[r2SCAN meta-GGA] Sr₂YMnS₅ [Cmc2₁, orthorhombic]: average phonon frequency = 175 1/cm, Debye temperature θD from the average phonon frequency = 337 K, largest gap in the phonon spectrum = 28 1/cm, zero-point energy correction = 32.6 meV atom⁻¹, specific heat at constant volume at 298 K = 0.436 J/(g K)